Simulation summary

Formula	Case	Functional	Remark	Defect level (-1/-2) above EV of a-La2O3 [eV]
O vacancy with 2 neighboring O replaced by 2 N, near the a-La2O3/a-SiO2 interface	at a depth of 1.8 Å in amorphous La2O3 from interface 1	r2SCAN	one site in one model; a metastable level in HSE06; the glass itself may hold the carrier; a lower electronic state wasn't relaxed; the defect moves or rebonds away from this site; includes a wider rearrangement of the stack; the same calculation in HSE06 missed its lab check	3.68